Calculated properties

* Ru4Co5 (I4/mmm, #139): SevenNet-l3i5 (machine-learned potential) (remark: doubtful: it relaxed to a cell whose proportions differ from the given one's by over 8%) isotropic shear modulus μ (Hill approximation) 71.58 GPa, isotropic Young's modulus in the Voigt–Reuss–Hill (VRH) scheme 194.8 GPa, elastic stiffness constant C11 337.6 GPa, elastic stiffness constant C12 120.8 GPa, elastic stiffness constant C13 231.6 GPa, elastic stiffness constant C33 278.5 GPa
* MoAu3 (Pmmn, #59): EAM (force field) isotropic shear modulus μ (Hill approximation) 28.73 GPa, isotropic Young's modulus in the Voigt–Reuss–Hill (VRH) scheme 81.16 GPa, ν (Hill average) 0.412, longitudinal acoustic velocity (polycrystalline average) 3.421 km/s, shear sound speed (polycrystalline) 1.320 km/s, θ_D^el 172.3 K
* ScAuHg (P4/mmm, #123), same cell size and shape as ScAuAg: PET-OMAD-S (machine-learned potential) isotropic shear modulus μ (Hill approximation) 39.93 GPa, isotropic Young's modulus in the Voigt–Reuss–Hill (VRH) scheme 109.6 GPa, elastic stiffness constant C11 162.2 GPa, elastic stiffness constant C12 146.3 GPa, elastic stiffness constant C13 111.4 GPa, elastic stiffness constant C33 223.3 GPa
* Ti7Sn (I4/mmm, #139), same cell size and shape as V7Sn: MACE-MPA-0 (machine-learned potential) isotropic shear modulus μ (Hill approximation) 48.97 GPa, isotropic Young's modulus in the Voigt–Reuss–Hill (VRH) scheme 137.1 GPa, elastic stiffness constant C11 302.6 GPa, elastic stiffness constant C12 177.5 GPa, elastic stiffness constant C13 212.5 GPa, elastic stiffness constant C33 249.6 GPa
* Ga2PAs (R-3m, #166): PBEsol isotropic shear modulus μ (Hill approximation) 46.08 GPa, isotropic Young's modulus in the Voigt–Reuss–Hill (VRH) scheme 113.6 GPa, elastic stiffness constant C11 135.9 GPa, elastic stiffness constant C12 40.62 GPa, elastic stiffness constant C13 29.64 GPa
* NbCoSi (R-3m): PBEsol isotropic shear modulus μ (Hill approximation) 76.00 GPa, isotropic Young's modulus in the Voigt–Reuss–Hill (VRH) scheme 200.8 GPa, elastic stiffness constant C11 283.7 GPa, elastic stiffness constant C12 135.5 GPa, elastic stiffness constant C13 141.2 GPa, elastic stiffness constant C33 278.4 GPa
* MgSc2Rh (P4/mmm, #123): MACE-MPA-0 (machine-learned potential) isotropic shear modulus μ (Hill approximation) 24.30 GPa, isotropic Young's modulus in the Voigt–Reuss–Hill (VRH) scheme 64.80 GPa, elastic stiffness constant C11 99.35 GPa, elastic stiffness constant C12 60.95 GPa, elastic stiffness constant C13 55.73 GPa, elastic stiffness constant C33 64.44 GPa
* YSeCl (Pmmn, #59): rev-vdW-DF2 isotropic shear modulus μ (Hill approximation) 14.29 GPa, isotropic Young's modulus in the Voigt–Reuss–Hill (VRH) scheme 36.64 GPa, median energy of optical transitions 5.771 eV, ν (Hill average) 0.282
* LaFe2Pb (P63/mmc, #194): MACE-MPA-0 (machine-learned potential) isotropic shear modulus μ (Hill approximation) 19.43 GPa, isotropic Young's modulus in the Voigt–Reuss–Hill (VRH) scheme 52.12 GPa, elastic stiffness constant C11 119.5 GPa, elastic stiffness constant C12 88.18 GPa, elastic stiffness constant C13 19.75 GPa, elastic stiffness constant C33 61.94 GPa
* La2CoIr3B4C2 (C222, #21): SevenNet-l3i5 (machine-learned potential) isotropic shear modulus μ (Hill approximation) 62.49 GPa, isotropic Young's modulus in the Voigt–Reuss–Hill (VRH) scheme 170.9 GPa, ν (Hill average) 0.367, longitudinal acoustic velocity (polycrystalline average) 5.326 km/s, shear sound speed (polycrystalline) 2.439 km/s, θ_D^el 348.8 K
* TiMnCoPt (Pmmm, #47): MACE-MPA-0 (machine-learned potential) isotropic shear modulus μ (Hill approximation) 87.40 GPa, isotropic Young's modulus in the Voigt–Reuss–Hill (VRH) scheme 225.7 GPa, ν (Hill average) 0.291, longitudinal acoustic velocity (polycrystalline average) 5.238 km/s, shear sound speed (polycrystalline) 2.842 km/s, θ_D^el 394.7 K
* Ru4Co2PtNi (Amm2, #38): PET-OMat-S (machine-learned potential) isotropic shear modulus μ (Hill approximation) 106.7 GPa, isotropic Young's modulus in the Voigt–Reuss–Hill (VRH) scheme 278.3 GPa, ν (Hill average) 0.304, longitudinal acoustic velocity (polycrystalline average) 5.522 km/s, shear sound speed (polycrystalline) 2.931 km/s, θ_D^el 415.1 K